Calculated properties

compound; symmetry; case; functional; remark; computed band gap [eV]; experiment
TiCo2B4; Immm; -; WC; -; 0.00; -
cubic CsPbCl3; Pm-3m; -; WC; -; 1.90; -
orthorhombic CaInI3; No. 63; -; DD-r2SCANH; -; 4.19; -
hexagonal SrNiO3; No. 194; -3% uniaxial strain along [1-100]; HISS; -; 3.60; -
rhombohedral CrO2; No. 160; -; rev-vdW-DF2; doubtful: the gap is so narrow that the bands may be crossed or inverted; 0.10; -
orthorhombic SnGeCSi5; No. 16; +1.5% uniaxial strain along [001]; HSE; -; 0.00; -
orthorhombic MgZnLa2Ge2; No. 71; -; HSE; -; 0.00; -
cubic K3ScF6; -; -; DD-PBE0; -; 11.85; -
orthorhombic Co5Al6; No. 71; -; TM; -; 0.00; -
monoclinic C16H12Se2; No. 14; -; DD-r2SCANH; -; 3.26; -
monoclinic B2S2O9; No. 5; at 6 GPa; PBEsol+D3(BJ); -; 7.68; -
monoclinic Y2O3; -; +4.5% biaxial strain in the (010) plane; GW (G0W0 from HSE06); -; 5.93; unstrained Y2O3 (Ia-3): band gap = 5.7 eV
trigonal CsHgTlCl6; No. 149; +3% uniaxial strain along [11-20]; MVS; -; 3.33; -
tetragonal Bi3S3O2; No. 139; at 1 GPa; GW (G0W0 from HSE06); -; 0.92; -
AuZrP2; P4/nmm; on the lattice of CuZrP2; HSE; -; 0.00; -
triclinic PtSCl2; No. 2; +2.4% biaxial strain in the (100) plane, other dimensions held; r2SCAN+rVV10; -; 2.04; -
monoclinic Pb3ZrHf2O9; No. 8; -; HSE; -; 4.12; -
rhombohedral Sn3Zn2Te5; No. 166; at 4 GPa; DFT-LDA; -; 0.00; -
L12 Pt3Ga; Pm-3m; -; rVV10; -; 0.00; -
orthorhombic Al5As3Se3; No. 25; at 2 GPa; HSE; -; 2.01; -
Ag4Hg2Si2SeSTe6; P1; -; GGA-PBEsol; doubtful: the gap is so narrow that the bands may be crossed or inverted; 0.07; -
orthorhombic NbCu3Al; No. 63; -0.75% uniaxial strain along [001]; HSE12; -; 0.00; -
monoclinic Ag2B2S3Se; No. 5; C2 order with 54% unlike pairs; HSE; doubtful: a label or description may not fit the structure that was computed; 2.77; -
trigonal SnMoS2Se2; No. 164; -; MVS; -; 0.00; -